First-principles data

## trigonal MgRhIrO6 (space group P-31c)
HSE06 results
computed single-spin-channel band gap: 3.05 eV

## trigonal CsLiReBr6 (space group P-31c)
r2SCAN+rVV10 results
electron DOS effective mass: 10 m₀
effective density of states at the conduction band edge at 300 K: 8.3e+20 cm⁻³
CB1–CB2 separation within the CBM spin channel: 0.00 eV
hole effective mass: 8.0 m₀
density-of-states mass md* for holes: 6.3 m₀
effective density of states for holes at T = 300 K: 4e+20 cm⁻³